At the WC level, HfSnSe4 [Cmmm] shows a density of states within about 0.2 eV of the Fermi level of 0.190 states/eV per atom.
According to GFN1-xTB (tight binding), a sheet of Nb2S3Se (+4.8% biaxial strain in its plane) has a density of states within about 0.2 eV of the Fermi level of 1.494 states/eV per atom, an energy relative to the unstrained cell of 34.19 meV/atom and a mean in-plane stress, positive in tension of 3.240 N/m.
At the PBE level, WAlN2 [P3m1] shows a density of states within about 0.2 eV of the Fermi level of 0.683 states/eV per atom, a mean Fermi velocity of 2.369 10⁵ m/s, a Drude plasma energy (mean over directions) of 3.357 eV, a Drude plasma energy (in the basal plane) of 3.133 eV, a Drude plasma energy (along c) of 3.763 eV and a resistivity times mean free path, ρλ (mean over directions) of 12.00 10⁻¹⁶ Ω m².
According to PBE, VNbS4 [Cmmm] has a density of states within about 0.2 eV of the Fermi level of 0.657 states/eV per atom.
According to optB88-vdW, Fe3PdPtNi [P4mm] (remark: not the ground state) has a density of states within about 0.2 eV of the Fermi level of 1.024 states/eV per atom, a spin polarisation near the Fermi level of -71.54 % and a largest spin moment on one atom of 3.041 μB.
According to PBE, NaMoS3 [Pm-3m] has a density of states within about 0.2 eV of the Fermi level of 0.564 states/eV per atom.
At the LAK level, Li3Al2Bi2 [C2/m] shows a density of states within about 0.2 eV of the Fermi level of 0.222 states/eV per atom.
According to PBEsol, Li4Ag2ZnSi [R3m] has a density of states within about 0.2 eV of the Fermi level of 0.254 states/eV per atom.
At the PBE level, PtPdSi2 [Pmn2_1] (ε_[010] = +2%, uniaxial) shows a density of states within about 0.2 eV of the Fermi level of 0.246 states/eV per atom, an energy relative to the unstrained cell of 3.497 meV/atom and a uniaxial stress, positive in tension of 3.335 GPa.
According to LAK, Ge5Si2C3 [Cm] (at 4 GPa) has a density of states within about 0.2 eV of the Fermi level of 0.215 states/eV per atom.
According to r2SCAN, TiNbRu4Al2 [R-3m] (under biaxial strain of +0.5% in the (0001) plane) has a density of states within about 0.2 eV of the Fermi level of 0.537 states/eV per atom, an energy relative to the unstrained cell of 0.921 meV/atom and a mean in-plane stress, positive in tension of 1.981 GPa.
According to RPBE, Ag (elemental silver) [Cmcm] has a density of states within about 0.2 eV of the Fermi level of 0.245 states/eV per atom and a mean Fermi velocity of 13.11 10⁵ m/s.
According to revPBE, TlH [Fm-3m] has a density of states within about 0.2 eV of the Fermi level of 0.237 states/eV per atom and a mean Fermi velocity of 11.29 10⁵ m/s.
At the RPBE level, PtAu [P-6m2] shows a density of states within about 0.2 eV of the Fermi level of 0.540 states/eV per atom, a mean Fermi velocity of 6.850 10⁵ m/s, a shear modulus (Hill average) of 50.68 GPa, a Young's modulus (Hill average) of 138.9 GPa, an energy relative to the CuPt type structure of 14.14 meV/atom and a Poisson's ratio (Hill average) of 0.370.
At the optB88-vdW level, LaBC [I4mm] shows a density of states within about 0.2 eV of the Fermi level of 0.466 states/eV per atom and a mean Fermi velocity of 2.479 10⁵ m/s.
According to revTPSS, TiNbCo6 [P-6m2] has a density of states within about 0.2 eV of the Fermi level of 0.935 states/eV per atom and a largest spin moment on one atom of 0.001 μB.
According to PBE, TaWC2 [P-6m2] has a density of states within about 0.2 eV of the Fermi level of 0.390 states/eV per atom and a mean Fermi velocity of 6.416 10⁵ m/s.
At the GFN1-xTB (tight binding) level, TaSi3C2Ge2 [P3m1] shows a density of states within about 0.2 eV of the Fermi level of 0.385 states/eV per atom.
At the rVV10 level, GeSe2 (germanium diselenide) [P-3m1] shows a density of states within about 0.2 eV of the Fermi level of 0.365 states/eV per atom, a shear modulus (Hill average) of 12.34 GPa, a Young's modulus (Hill average) of 33.21 GPa, an elastic constant C11 of 93.12 GPa, an elastic constant C12 of 36.91 GPa and an elastic constant C13 of 31.26 GPa. Experimentally, GeSe2 (amorphous) has a shear modulus of 11 GPa and a Young's modulus of 27.5 GPa.
According to PBE, Mg2Al5 [I4/mmm] has a density of states within about 0.2 eV of the Fermi level of 0.380 states/eV per atom.
According to LDA, 1T-vanadium disulfide (same cell size and shape as VSe2) has a density of states within about 0.2 eV of the Fermi level of 0.852 states/eV per atom, a mean Fermi velocity of 2.597 10⁵ m/s, a largest spin moment on one atom of 0.014 μB and a spin polarisation near the Fermi level of 5.56 %.
According to rSCAN, LiRhAl2 [Fm-3m] (same cell size and shape as LiRhGa2) has a density of states within about 0.2 eV of the Fermi level of 0.352 states/eV per atom and a mean Fermi velocity of 8.503 10⁵ m/s.
According to PBEsol, theta-Al2Cu [I4/mcm] has a density of states within about 0.2 eV of the Fermi level of 0.339 states/eV per atom, a Drude plasma energy (mean over directions) of 8.802 eV, a Drude plasma energy (in the basal plane) of 8.644 eV, a Drude plasma energy (along c) of 9.110 eV, a resistivity times mean free path, ρλ (mean over directions) of 7.477 10⁻¹⁶ Ω m² and a resistivity times mean free path, ρλ (in the basal plane) of 7.898 10⁻¹⁶ Ω m².
According to r2SCAN, WMo2 [C2/m] (+5.4% shear strain between [010] and [001]) has a density of states within about 0.2 eV of the Fermi level of 0.505 states/eV per atom, an energy relative to the unstrained cell of 22.06 meV/atom and a shear stress of 8.219 GPa.